Simulation summary

## orthorhombic PtSi (Pnma), (100) surface, 11.2 Å film
PBEsol results
density of states within about 0.2 eV of the Fermi level: 0.277 states/eV per atom

## (110)-oriented C surface (Fd$\bar{3}$m), 20.1 Å film, hydrogen-capped
PBEsol results
ionization energy: 2.94 eV

## Ni3 Pt1 Si4 (R3), substitutional Ge impurity at the Si site (next to 6 Ni, 1 Pt and 6 Si), 25% Ge
LDA results
density of states within about 0.4 eV of the Fermi level: 0.387 states/eV per atom

## (010)-oriented Fe3 Mn2 surface (Fmmm), 5.9 Å film
PET-OMat-S (machine-learned potential) results
surface energy: 2.45 J/m²